Computed values

Task: estimate the DFT-HSE06 result for an AgSnBi(11-20) slab (space group R-3m, rhombohedral) (thickness t = 9.0 Å).
Answer: electron work function 4.45 eV

Task: estimate the r2SCAN+D3(BJ) result for Hg on the Ga site in In3GaSe4 (space group Pmm2, orthorhombic) (1/4 substitution) (remark: doubtful: the moment doesn't fit the electron count, so bands are partly filled on this k-mesh).
Answer: net spin magnetic moment per cell 0.556 Bohr magnetons and largest on-site spin moment 0.035 Bohr magnetons

Task: estimate the HISS result for a neutral Al vacancy in Sr3NiAl3Ge2 (space group P31m) (27-atom cell).
Answer: density of states within about 0.4 eV of the Fermi energy 0.329 states/eV per atom

Task: estimate the DFT-PBEsol result for a CaZnSn(10-10) slab (space group P63mc, hexagonal) (thickness t = 12.0 Å).
Answer: density of states within about 0.2 eV of the Fermi energy 0.484 states/eV per atom

Task: estimate the DFT-HSE06 result for Ba2Sr2Bi2S (space group I4/mmm, tetragonal).
Answer: V/N 40.2 Å3/atom

Q: What does DFT (LDA) give for neutral interstitial Ca in CaPdO3 (space group P6322, hexagonal) (relative to the pure elements, supercell of 30 atoms) (remark: doubtful: it includes the strain energy of another functional's geometry)?
A: The energy of formation is -3.74 eV.

Q: What does r2SCAN+rVV10 give for Rh4Ni (space group I4/mmm, tetragonal)?
A: The density of states within about 0.4 eV of the Fermi energy is 1.414 states/eV per atom.

Q: What does DFT-PBEsol give for the (11-20) surface of MgLaAu2Zn2 (space group P-3m1) (8.9 Å film)?
A: The electron work function is 3.96 eV.

Task: estimate the MACE-MPA-0+D3(BJ) (machine-learned potential) result for a sheet of TiCl2 (space group Fmm2) (1 layer).
Answer: cleaving energy 0.42 J m-2

Task: estimate the BLYP result for a Zn4O3S(100) slab (space group I-42m, tetragonal) (thickness t = 9.6 Å) (remark: doubtful: it includes the strain energy of another functional's geometry).
Answer: surface energy γ 1.55 J m-2

Task: estimate the DFT-HSE06 result for CaInGe (space group P63/mmc, hexagonal).
Answer: density of states within about 0.4 eV of the Fermi energy 0.160 states/eV per atom

Task: estimate the DFT-PBEsol result for an YFePdSi2(100) slab (space group I-4m2, tetragonal) (thickness t = 9.9 Å).
Answer: computed VBM–CBM gap 0.00 eV

Task: estimate the BEEF-vdW result for a CoNi2(001) slab (space group I41/amd, tetragonal) (thickness t = 15.5 Å).
Answer: net spin moment 1.04 Bohr magnetons per atom

Q: What does DFT-PBEsol give for Pt on the Ge site in α-PbO2-type germania (space group Pbcn, orthorhombic) (1/16 substitution)?
A: The computed maximum gap around the Fermi energy is 1.365 eV and the computed energy gap between occupied and unoccupied states is 1.365 eV.
Measurements on undoped GeO2 (rutile, P42/mnm) find a band gap of 4.6 eV.

Task: estimate the DFT-HSE06 result for ZrAu2Al (space group Fm-3m, cubic) (remark: doubtful).
Answer: density of states within about 0.2 eV of the Fermi energy 0.273 states/eV per atom

Q: What does DFT-PBEsol give for Ti4Ni3 (space group R-3, rhombohedral)?
A: The density of states within about 0.4 eV of the Fermi energy is 1.328 states/eV per atom.

Q: What does MS0 give for V3Al (space group Pm-3n)?
A: The density of states within about 0.4 eV of the Fermi energy is 1.207 states/eV per atom, the degree of spin polarisation around EF is -10.93 % and the largest on-site spin moment is 0.422 Bohr magnetons.

Q: What does OFR2 give for a HfTi4C5(110) slab (space group I4/mmm, tetragonal) (thickness t = 8.7 Å)?
A: The electron work function is 4.21 eV.

Q: What does GW (G₀W₀@PBEsol) give for a Li3Ba2TaN4(001) slab (space group C2/c, monoclinic) (thickness t = 4.8 Å)?
A: The computed VBM–CBM gap is 2.43 eV.

Task: estimate the HSEsol result for an AuAl(0001) slab (space group P63/mcm, hexagonal) (thickness t = 9.5 Å) (remark: doubtful: it includes the strain energy of another functional's geometry).
Answer: surface energy γ 1.13 J m-2

Q: What does DFT (LDA) give for In4AlP2As3 (space group Cm, monoclinic) (remark: doubtful: it includes the strain energy of another functional's geometry)?
A: The formation enthalpy is -0.27 eV/atom.

Q: What does HSEsol+SOC give for a Na3Sr3Sb2Bi(10-10) slab (space group P-62m, hexagonal) (thickness t = 14.2 Å)?
A: The computed Eg (direct) is 0.616 eV.

Task: estimate the GFN1-xTB (tight binding) result for ZrW2MoS8 (space group Pmm2, orthorhombic) (remark: doubtful: it relaxed to a cell whose proportions differ from the given one's by over 8%).
Answer: V/N 18.2 Å3/atom

Q: What does DFT-r2SCAN give for Nb on the Ru site in B2 TiRu (dopant: Nb, 6.25%)?
A: The density of states within about 0.4 eV of the Fermi energy is 0.415 states/eV per atom.